{"formula": "TiO2 (anatase, 8 f.u.) with Ti partially replaced by 2 Ga and 2 Sb", "case": "relaxed to zero stress, lowest-energy configuration sampled, SG P2", "xc": "r2SCAN+rVV10", "remark": "not checked against measurements", "⟨Sb–X⟩ bond length [angstrom]": 1.973, "shortest Sb–ligand distance [angstrom]": 1.960, "effective CN of Sb atoms": 6, "max. Sb displacement from ideal site [angstrom]": 0.04, "⟨Ti–X⟩ bond length [angstrom]": 1.947, "shortest Ti–ligand distance [angstrom]": 1.880}